Simulation summary

At the MACE-MPA-0 (machine-learned potential) level, AlCoRhNb [P4mm] shows a bulk elastic modulus of 202 GPa.
At the PET-OMAD-S (machine-learned potential) level, MgAg₂Sc [Fm3̄m] shows a Hill-averaged shear modulus GH of 29.86 GPa, a polycrystalline Young's modulus (Hill) of 79.20 GPa, an elastic constant C11 of 96.13 GPa, an elastic constant C12 of 65.97 GPa, an elastic constant C44 of 47.03 GPa and a Poisson's ratio (Hill) of 0.326.
According to DFT-PBEsol, ZrCoP [F-43m] (remark: doubtful) has an electron effective mass of 2.57 m0.
At the PBE+rVV10L level, brucite (MgH₂O₂) shows a calculated electronic band gap of 4.30 eV.